PET-OMat-S+D3(BJ) (machine-learned potential) run on In3Al2As3Bi2 (R3m) finished: E_form = -0.03 eV/atom
DD-r2SCANH run on Te2SeSO8 (Cm), +3% biaxial strain in the (010) plane finished: calculated smallest direct gap = 5.434 eV
DFT (r2SCAN) run on Hg3Zn2Se5 (Imm2) finished: crystal density = 7.045 g/cc, average nearest-neighbour interatomic distance = 2.522 Å, lattice parameter along the a axis = 4.195 Å, unit-cell edge length b = 21.05 Å, c lattice constant = 6.020 Å, average Se-site bond length (4 nearest neighbors) = 2.588 Å
HISS run on PbHgSeTe (No. 8) finished: calculated VBM–CBM gap = 0.80 eV
MS-B86bl run on Ba3ZrAl2O9 (P-3m1) finished: calculated VBM–CBM gap = 0.00 eV
DFT (r2SCAN) run on FeNiAl2 (No. 123) finished: crystal density = 6.043 g/cc, average nearest-neighbour interatomic distance = 2.452 Å, lattice parameter along the a axis = 2.874 Å, c lattice constant = 5.605 Å, average Ni-site bond length (14 nearest neighbors) = 2.652 Å
rVV10 run on Zr3Te2 (I4/mmm) finished: average volume per atom = 26.4 A^3/atom
DFT (r2SCAN) run on RhCo2Al3 (No. 123) finished: electronic DOS in a window of about ±0.4 eV centered on the Fermi energy = 0.309 states/eV per atom, spin polarization P close to the Fermi level = 38.02 %, maximum site-projected spin moment = 0.446 Bohr magnetons
Stillinger-Weber (force field) run on Zn7S2Te5 (No. 160) finished: stiffness matrix element C44 = 24.76 GPa, Poisson's ratio (Voigt–Reuss–Hill average) = 0.329, longitudinal sound velocity vl (polycrystalline) = 4.723 km s⁻¹, speed of sound (shear waves, polycrystal) = 2.385 km s⁻¹, Debye temperature ΘD from the average sound velocity = 269.2 K
hybrid DFT (HSE06) run on Ag2GeTe2S (Cmc21), at 3 GPa finished: calculated smallest direct gap = 1.072 eV
GFN1-xTB (tight binding) run on ordered Sn0.125Ge0.125Si0.75 (No. 6) finished: average volume per atom = 23.3 A^3/atom
DD-r2SCANH run on Cu2InBS4 (I-4) finished: calculated smallest direct gap = 2.568 eV
r2SCAN+D3(BJ) run on PoTeSe4 (No. 10), shear strain of +5.4% between the [100] and [010] directions finished: calculated smallest direct gap = 0.326 eV
hybrid DFT (HSE06) run on Mg3Zn2CdCl6 (No. 12) finished: E_form = -1.30 eV/atom
PET-OMat-S+D3(BJ) (machine-learned potential) run on Sr3Mg3N2Sb2 (Fmmm) finished: average volume per atom = 21.7 A^3/atom
HSE06+BSE run on CdCN2 (C2/m) finished: real part of the complex refractive index at 589 nm with excitonic effects = 2.150
mBJ run on zircon-type BNbO4 finished: calculated VBM–CBM gap = 3.45 eV
DFT (LDA) run on Ta2Nb (No. 129) finished: electronic DOS in a window of about ±0.2 eV centered on the Fermi energy = 1.369 states/eV per atom
r2SCAN+D4 run on CsClF2 (No. 166) finished: lowest optical phonon frequency at Γ (imaginary shown as negative) = 47.13 cm-1, mean clamped-ion dielectric constant = 2.068, long-wavelength index of refraction (isotropic average) = 1.438, double refraction (ne − no) = 0.199
DFT (PBEsol) run on ordered Ta0.5Nb0.5As0.25Sb0.75 (No. 25) finished: average volume per atom = 19.8 A^3/atom
DFT (r2SCAN) run on TiPt6Pd (No. 123), at 5 GPa finished: volume change = -1.873 %
r2SCAN+D3(BJ) run on Zn6Te5S (No. 8), (001) in-plane biaxial strain of +1% finished: lattice parameter along the a axis = 7.358 Å, unit-cell edge length b = 12.74 Å, c lattice constant = 7.368 Å, crystal density = 5.417 g/cc, average nearest-neighbour interatomic distance = 2.532 Å, shortest bond length from Te to its first coordination sphere = 2.616 Å
hybrid DFT (HSE06) run on Cd2ZnSe2Te (I-4m2) finished: calculated smallest direct gap = 1.426 eV, hole conductivity effective mass (directional harmonic mean) = 0.262 m₀
PET-MAD-S 1.6 (machine-learned potential) run on NaIrSe2 (No. 160) finished: lowest optical phonon frequency at Γ (imaginary shown as negative) = 107.7 cm-1